compound  symmetry  functional  n(Pb 6p) per atom summed over filled states  occupied Pb 6p band center relative to the valence band maximum [eV]  n(C 2p) per atom summed over filled states  occupied C 2p band center relative to the valence band maximum [eV]  n(O 2p) per atom summed over filled states  occupied O 2p band center relative to the valence band maximum [eV]
C8H10Br3NO8Pb  P-1  r2SCAN+rVV10  0.9  -4.28  2.4  -6.07  4.8  -4.81